[optB88-vdW//rev-vdW-DF2] Cl atom transfer from adsorbed SiCl3F to the Si-terminated C54-TiSi2(111) surface, leaving SiCl2F* (remark: not checked against measurements): energy of reaction with all species adsorbed separately = -0.53 eV
[RPBE//r²SCAN+rVV10] otherwise H-saturated Si(001)(2×1), reaction Br* + H* → HBr(g) (recombinative desorption) at the two atoms of one dimer (Si-Br and Si-H), 2.36 nm² slab cell (remark: not checked against measurements): overall reaction energy, products separated = 2.55 eV, reaction energy with products still adsorbed = 2.52 eV, energy cost of desorbing the gaseous product from the surface = 0.03 eV
[rev-vdW-DF2] SiHBr3* → SiHBr2* + Br* on the Si-terminated tetragonal MoSi2(112) surface (remark: not checked against measurements): energy of reaction with all species adsorbed separately = -1.43 eV
[HSE06-D3(BJ)//r²SCAN+rVV10] wurtzite CoO(0001) with 5.7 bridging OH per nm² (a model of native cobalt oxide), reaction EtOH → OEt* + H* (by O-H scission; EtOH = ethanol), lateral cell area: 1.40 nm² (remark: not checked against measurements): energy change of reaction from isolated reactants to adsorbed products = -1.27 eV
[RPBE//rev-vdW-DF2] reaction Cu(hfac)* + H* → Cu* + Hhfac* on Al-terminated θ-CuAl2(001), Hhfac: hexafluoroacetylacetone (enol), hfac: hexafluoroacetylacetonate (remark: this method puts whole depositions too far uphill; the surface itself rearranges): energy of reaction with all species adsorbed separately = 0.39 eV
[HSE06-D3(BJ)//r²SCAN+rVV10] a-HfO2 with an OH site density of 6.7 sites/nm², reaction [C4H9S]* + HfCp2Me2 → Me* + [C4H9S]Hf(C5H5)2Me (HfCp2Me2 = bis(cyclopentadienyl)dimethylhafnium) at a full inhibitor layer of butanethiol (bound by BuSH + OH* → C4H9S* + H2O; 3.3 per nm²), lateral cell area: 1.19 nm² (remark: not checked against measurements; one patch of a glass that a learned potential made; the separated products may be too high): ΔE, separated reactants → separated products = 0.42 eV
[r²SCAN+rVV10//rev-vdW-DF2] reaction CoH(PF3)4* + H* → Co(PF3)4* + H2* on the Co/Si-terminated CoSi(100) surface (remark: this method puts whole depositions too far uphill; the slab's lower magnetic state isn't used): energy of reaction with all species adsorbed separately = -0.45 eV
[rev-vdW-DF2] surface reaction AlH(CH3)2I(ads) + TiI3(ads) → Al(CH3)2I(ads) + TiHI3(ads) on Al-terminated Al3Ti(110) (remark: this method puts whole depositions too far uphill; a bond is so stretched that an adsorbate may be little more than its pieces; an adsorbate has partly split): energy of reaction with all species adsorbed separately = -0.17 eV
[rev-vdW-DF2] *MoO2Cl2 → *MoOCl2 + *O over Mo(111) (remark: this method puts whole depositions too far uphill): energy of reaction with all species adsorbed separately = -0.16 eV
[optB88-vdW//rev-vdW-DF2] decomposition of surface-bound Ni(NO) to Ni* and NO* on Si-terminated NiSi2 (111) (remark: this method puts whole depositions too far uphill; the surface itself rearranges): energy of reaction with all species adsorbed separately = -0.36 eV
[HSE06-D3(BJ)//r²SCAN+rVV10] O-Ru(EtCp)* on amorphous Ta2O5 (4.7 OH nm⁻²) formed from Ru(EtCp)2 and O-H* by EtCpH elimination, reaction Ru(EtCp)* + H2 → RuH* + EtCpH, lateral cell area: 1.27 nm² (remark: not checked against measurements; one patch of a glass that a learned potential made; the slab has a lower form): ΔEr for non-interacting reactants going to non-interacting products, with the surface annealed = 3.93 eV
[HSE06-D3(BJ)//r²SCAN+rVV10] a-SiO2 with an OH site density of 4.1 sites/nm², reaction [C2H3O2]* + Ru(acac)2(CO)2 → [C2H3O2]Ru(acac)2(CO)* + CO (Ru(acac)2(CO)2 = bis(acetylacetonato)dicarbonylruthenium) at a full inhibitor layer of acetic acid (bound by AcOH + OH* → C2H3O2* + H2O; 3.4 per nm²), lateral cell area: 1.45 nm² (remark: not checked against measurements; one patch of a glass that a learned potential made; the slab has a lower form): energy change of reaction from isolated reactants to adsorbed products = 0.33 eV